Simulation summary

At the RPBE level, H$_{2}$O$_{2}$ on an initially clean (100) surface of TiN (not dissociated, surface concentration 0.86E14 cm-2) (remark: at best metastable, as a reacted form is lower in r2SCAN+rVV10) shows a shortest O(adsorbate)-Ti(surface) bond length of 2.40 Å.